Computed values

At the PBE level, ordered Mg0.5Zn0.5O in P3m1, No. 156 (-1.5% uniaxial strain along [1-100], other dimensions held) shows a ⟨d_NN⟩ of 1.984 angstrom, a shortest bond length from Zn to its first coordination sphere of 1.999 angstrom and a maximum first-shell bond length around zinc of 2.001 angstrom.